r2SCAN predicts that RbZrFeAs$_2$ in No. 119 (spin-unpolarized) has an electronic density of states near the Fermi level (within about 0.4 eV) of 0.786 states/eV per atom.

r2SCAN gives LiHTa$_2$O$_6$ in No. 146 a calculated E$_g$^dir of 4.199 eV.

PBE predicts that GeSi$_3$ in No. 5 ((001)-plane biaxial strain: -4.5%, cell clamped out of plane) has a strain energy per atom of 55.36 meV/atom and an average of the two in-plane principal stresses (tension taken as positive) of -9.510 GPa.

LDA predicts that Sc$_4$InN$_5$ in No. 71 has a calculated bandgap energy of 0.44 eV.

PET-OMat-S (machine-learned potential) predicts that GeMo$_3$C$_3$Sn in No. 156 has a polycrystalline shear modulus in the Voigt-Reuss-Hill approximation of 27.86 GPa, a polycrystalline Young's modulus (Hill) of 77.41 GPa, a single-crystal elastic constant C11 of 200.3 GPa, a single-crystal elastic constant C12 of 141.7 GPa, a single-crystal elastic constant C13 of 50.79 GPa and a single-crystal elastic constant C33 of 183.3 GPa.

PBEsol gives CoRuAl$_2$ in No. 225 (remark: doubtful) an electronic density of states near the Fermi level (within about 0.2 eV) of 0.525 states/eV per atom.

GW (G0W0@PBE) predicts that HZO (HfZrO$_4$) in No. 115 ((100)-plane biaxial strain: -3%) has a calculated bandgap energy of 5.66 eV.

RPBE predicts that ZrSiC$_2$ in No. 156 has a hole effective mass (harmonic mean over directions) of 0.827 m₀.

PBEsol predicts that Al$_2$W$_3$ in No. 12 has a ⟨d⟩ from the Al site to its 14 NNs of 2.888 Å.

PET-OMat-S (machine-learned potential) gives Pt$_2$Ag$_2$AlAs in No. 99 ((100)-plane biaxial strain: +1%) an atomic volume of 17.8 Å^3/atom.

PBEsol predicts that CdZn$_3$S$_4$ in No. 215 has a static k value of 9.3.

Experimentally, unstrained ZnO (zinc blende, F-43m) has a band gap of 3.27 eV. HSE06 predicts that B3 zinc oxide ((111)-plane biaxial strain: -1%) has a calculated bandgap energy of 2.31 eV.